At the r²SCAN+U level, rhodochrosite (MnCO3) shows an energy of formation of -1.9 eV/atom. As measured, MnCO3 (R-3c) has a formation enthalpy of -213.9 kcal/mol (crystalline).
According to r2SCAN, Zr2PtP in #11 has an energy of formation of -1.3 eV/atom.
At the r2SCAN level, Na3SF in #62 shows an energy of formation of -1.9 eV/atom.
At the r2SCAN level, LiEuTbS3 in #12 shows an energy of formation of -2.2 eV/atom.
At the r2SCAN level, Ca2Mn2O2SeS in #8 shows an energy of formation of -2.2 eV/atom.
At the r²SCAN+rVV10 level, Li4SmY3Te8 in #166 shows an energy of formation of -1.5 eV/atom.
According to r²SCAN+rVV10, Rb2PbGeBr6 in #14 has an energy of formation of -1.3 eV/atom.
At the r2SCAN level, SrLuGe4N7 in P63mc shows an energy of formation of -0.7 eV/atom.
At the r²SCAN+U level, ZnNi2O4 in #1 shows an energy of formation of -1.2 eV/atom.
According to r2SCAN, Pd5SbTe in #123 has an energy of formation of -0.3 eV/atom.
According to r²SCAN+rVV10, BiCdInS4 in #74 has an energy of formation of -0.6 eV/atom.
According to r²SCAN+rVV10, MnTeS in P3m1 has an energy of formation of -0.6 eV/atom.
At the r2SCAN level, InTi4S8 in #216 shows an energy of formation of -1.4 eV/atom.
According to r²SCAN+rVV10, C8H10N6O2 in #14 has an energy of formation of -0.1 eV/atom.
At the r2SCAN level, Sr2Ta2O7 in #227 shows an energy of formation of -3.3 eV/atom.
At the r²SCAN+rVV10 level, Am4OBr6 in #186 shows an energy of formation of -2.3 eV/atom.